- hexagonal B6 Mo1 Zr2(10-10) surface (space group P6/mmm), 13.9 Å film: r2SCAN meta-GGA mean NN distance 1.991 Å, slab thickness between the outermost nuclei 12.52 Å, separation of the closest pair of atoms 1.664 Å
- orthorhombic Hf1 Mg3 Pd6 Ti2 (space group Cmmm): GGA-PBEsol average distance from Ti to its 8 nearest neighbors 2.702 Å
- double perovskite La2NiTiO6(010) surface, 8.3 Å film: HSE06 hybrid DFT γ_surf 1.1 J m-2
- monoclinic Ge6 Se3 Sn1 Te4 (space group Cm), neutral V_Te (site 1 of 4), 42-atom cell, from the pure elements: HSE06 hybrid DFT (remark: doubtful: it includes the strain energy of another functional's geometry) E_f 2.4 eV
- Co2Pt5Ni5 (space group C2/m), Ga substituting for Pt (next to 8 Ni and 4 Pt), 1 in 15: HSE06 hybrid DFT (remark: doubtful: the cells may be in different spin or electronic states, so their differences needn't come from the stated change) DOS within ~0.4 eV of EF 0.285 states/eV per atom, spin polarization near the Fermi level -25.95 %, net spin magnetic moment per cell 32.76 Bohr magnetons
- Pd4AuIn (space group C2/m), (100) surface, 16.8 Å film: r2SCAN meta-GGA mean NN distance 2.772 Å, slab thickness between the outermost nuclei 15.31 Å, separation of the closest pair of atoms 2.723 Å
- BaSr3Cu2 (space group C2/m), Pd substituting for Cu (site 2 of 2), 1 in 12: r2SCAN+D3(BJ) DOS within ~0.4 eV of EF 0.840 states/eV per atom
- La2PtPdP2 (space group P-6m2), neutral H interstitial, 24-atom cell, from the pure elements: GGA-PBEsol E_f 0.0 eV
- Au7CuIn2Sb2 (space group C2/m), neutral Cu-on-In antisite, 24-atom cell: GGA-PBEsol mean radial displacement of the defect's first coordination shell (positive outward) -0.094 Å, largest displacement of a host atom 0.235 Å
- tetragonal Ba2 Ga3 In5 (space group P-4m2): BEEF-vdW DOS within ~0.4 eV of EF 0.319 states/eV per atom
- tetragonal Ca1 Fe1 Ge2 Mn1 (space group I-4m2): PBEsol+DMFT computed band-gap energy 0.0 eV
- orthorhombic Ba5 P4(001) surface (space group Cmce), 8.3 Å film: HSE12s computed lowest direct bandgap 1.321 eV